{"compound": "Na₃TeF", "space_group": "Pm-3m, cubic", "method": "r2SCAN", "onset energy of strong light absorption (abs. coeff. 10/μm) [eV]": 4.015, "optical reflectivity at a wavelength of 589 nm [%]": 12.42, "n at 589 nm": 2.088, "imaginary part of the refractive index at 589 nm": 0.000, "n at 193 nm": 1.833}
{"compound": "AlInGa₂O₆", "space_group": "P3₁, trigonal", "method": "PBEsol", "onset energy of strong light absorption (abs. coeff. 10/μm) [eV]": 3.731, "optical reflectivity at a wavelength of 589 nm [%]": 9.887, "n at 589 nm": 1.917, "imaginary part of the refractive index at 589 nm": 0.000, "n at 193 nm": 1.880, "imaginary part of the refractive index at 193 nm": 0.446}
{"compound": "Ca₃V₂O₈", "space_group": "R-3m, rhombohedral", "method": "HLE17", "onset energy of strong light absorption (abs. coeff. 10/μm) [eV]": 3.796, "optical reflectivity at a wavelength of 589 nm [%]": 13.73, "n at 589 nm": 2.177, "imaginary part of the refractive index at 589 nm": 0.000, "n at 193 nm": 2.281, "imaginary part of the refractive index at 193 nm": 0.996, "lab value": "Ca3V2O8 (R3c): refractive index = 1.89 (single crystal, about 2% Nd)"}
{"compound": "CaMgSn₂P₄O₁₆", "space_group": "C2/m, monoclinic", "method": "r2SCAN", "onset energy of strong light absorption (abs. coeff. 10/μm) [eV]": 5.580, "optical reflectivity at a wavelength of 589 nm [%]": 6.740, "n at 589 nm": 1.701, "imaginary part of the refractive index at 589 nm": 0.000, "n at 193 nm": 1.866, "imaginary part of the refractive index at 193 nm": 0.243}
{"compound": "BaSrIn₄O₈", "space_group": "Pm, monoclinic", "method": "r2SCAN", "onset energy of strong light absorption (abs. coeff. 10/μm) [eV]": 3.923, "optical reflectivity at a wavelength of 589 nm [%]": 11.37, "n at 589 nm": 2.017, "imaginary part of the refractive index at 589 nm": 0.000, "n at 193 nm": 2.063, "imaginary part of the refractive index at 193 nm": 0.651}
{"compound": "delafossite CuGaO2", "space_group": "R-3m", "system": "V substituting for Ga, 25% V", "method": "mBEEF", "onset energy of strong light absorption (abs. coeff. 10/μm) [eV]": 3.009, "optical reflectivity at a wavelength of 589 nm [%]": 19.05, "n at 589 nm": 2.546, "imaginary part of the refractive index at 589 nm": 0.072, "n at 193 nm": 1.944, "imaginary part of the refractive index at 193 nm": 1.004}
{"compound": "Ga₅AlN₅As", "space_group": "P3, trigonal", "system": "indium substitutional on gallium (site 3 of 3), x_In = 6.67%", "method": "r2SCAN", "onset energy of strong light absorption (abs. coeff. 10/μm) [eV]": 3.441, "optical reflectivity at a wavelength of 589 nm [%]": 21.93, "n at 589 nm": 2.756, "imaginary part of the refractive index at 589 nm": 0.120, "n at 193 nm": 2.572, "imaginary part of the refractive index at 193 nm": 1.724}
{"compound": "Hg₂SiGeO₆", "space_group": "R-3, rhombohedral", "method": "r2SCAN", "onset energy of strong light absorption (abs. coeff. 10/μm) [eV]": 3.471, "optical reflectivity at a wavelength of 589 nm [%]": 16.55, "n at 589 nm": 2.372, "imaginary part of the refractive index at 589 nm": 0.004, "n at 193 nm": 2.008, "imaginary part of the refractive index at 193 nm": 0.628}
{"compound": "ilmenite CdTiO₃", "method": "DSH", "onset energy of strong light absorption (abs. coeff. 10/μm) [eV]": 5.812, "optical reflectivity at a wavelength of 589 nm [%]": 12.62, "n at 589 nm": 2.102, "imaginary part of the refractive index at 589 nm": 0.000, "n at 193 nm": 3.361, "imaginary part of the refractive index at 193 nm": 1.122}
{"compound": "Ca2MgTeS2", "space_group": "Immm", "method": "HSE06", "onset energy of strong light absorption (abs. coeff. 10/μm) [eV]": 4.052, "optical reflectivity at a wavelength of 589 nm [%]": 17.16, "n at 589 nm": 2.414, "imaginary part of the refractive index at 589 nm": 0.000, "n at 193 nm": 2.562, "imaginary part of the refractive index at 193 nm": 1.552}
{"compound": "delafossite AgAlO2", "space_group": "R-3m", "method": "r2SCAN", "onset energy of strong light absorption (abs. coeff. 10/μm) [eV]": 3.351, "optical reflectivity at a wavelength of 589 nm [%]": 17.63, "n at 589 nm": 2.448, "imaginary part of the refractive index at 589 nm": 0.000, "n at 193 nm": 0.954, "imaginary part of the refractive index at 193 nm": 1.124}
{"compound": "Zn₃CdSe₄", "space_group": "Amm2, orthorhombic", "method": "PBEsol", "onset energy of strong light absorption (abs. coeff. 10/μm) [eV]": 2.748, "n at 193 nm": 2.164, "imaginary part of the refractive index at 193 nm": 2.071}